Simulation summary

Calculations on LiPtSb (space group P6₃/mmc) with r²SCAN yield a formation energy per atom of -0.64 eV per atom.
With self-consistent phonons (a learned potential corrected by r2SCAN, on DFT's structure as the potential relaxed it when warm), we obtain for CoNi₄Zn₂Si₈ (space group I-4m2) (temperature: 300) a minimum static SCPH frequency in the supercell at 300 K with a machine-learned potential corrected to r2SCAN of 42 1/cm, a static-limit frequency of the lowest-lying mode that doubles the unit cell, from SCPH at 300 K with a machine-learned potential corrected to the r2SCAN level of 42 1/cm, a static ω(Γ) of the lowest optical branch at T = 300 K (SCPH, ML potential corrected to r2SCAN) of 79 1/cm, an anharmonicity score σ^A with quantum zero-point fluctuations at 300 K from SCPH using an r2SCAN-corrected machine-learned potential of 0.20, an equilibrium volume at 300 K (SCPH, r2SCAN-corrected MLIP) of 13.24 A^3/atom and a SCPH phonon free energy at 300 K using a machine-learned potential corrected to r2SCAN of 15.6 meV atom⁻¹.